Simulation summary

| Compound | Space group | Case | Method | Remark | Result |
|---|---|---|---|---|---|
| rhombohedral Zn$_{2}$MgO$_{3}$ | No. 146 | neutral vacancy on the zinc sublattice (V$_{\mathrm{Zn}}$) (site 2 of 2), simulation box of 24 atoms | r²SCAN | - | average nearest-neighbor outward relaxation at the defect site 0.225 Å; largest atomic shift in the host crystal 0.256 Å |
| hexagonal Ti$_{5}$Ge$_{3}$ | No. 193 | neutral vacancy on the titanium sublattice (V$_{\mathrm{Ti}}$) (8-fold site), simulation box of 32 atoms | GGA-PBEsol | - | average nearest-neighbor outward relaxation at the defect site -0.064 Å; largest atomic shift in the host crystal 0.095 Å |
| tetragonal B$_{2}$PAs | No. 115 | neutral vacancy on the boron sublattice (V$_{\mathrm{B}}$), simulation box of 32 atoms | r²SCAN | - | average nearest-neighbor outward relaxation at the defect site 0.015 Å; largest atomic shift in the host crystal 0.095 Å |
| ScAlCS | Pmm2 | neutral Al-on-Sc antisite, 32-atom cell | GGA-PBE | doubtful: the result may have an error that comes from the set-up or the analysis | average nearest-neighbor outward relaxation at the defect site -0.106 Å |
| trigonal PtSnS$_{2}$Se$_{2}$ | No. 156 | neutral platinum-on-sulfur antisite (Pt$_{\mathrm{S}}$) (next to 3 Sn), simulation box of 24 atoms | rev-vdW-DF2 | - | average nearest-neighbor outward relaxation at the defect site -0.148 Å; largest atomic shift in the host crystal 0.241 Å |
| L21 AlFe$_{2}$Mn | - | neutral manganese-on-aluminum antisite (Mn$_{\mathrm{Al}}$), simulation box of 32 atoms | GGA-PBE | - | average nearest-neighbor outward relaxation at the defect site -0.046 Å; largest atomic shift in the host crystal 0.046 Å |
| rhombohedral CuAl | No. 166 | neutral vacancy on the aluminum sublattice (V$_{\mathrm{Al}}$), simulation box of 32 atoms | GGA-PBE | - | average nearest-neighbor outward relaxation at the defect site -0.017 Å; largest atomic shift in the host crystal 0.056 Å |
| monoclinic ordered Ge$_{0.375}$Si$_{0.625}$ | No. 6 | neutral vacancy on the silicon sublattice (V$_{\mathrm{Si}}$) (site 4 of 5), simulation box of 32 atoms | GGA-PBE | - | average nearest-neighbor outward relaxation at the defect site -0.156 Å; largest atomic shift in the host crystal 0.354 Å |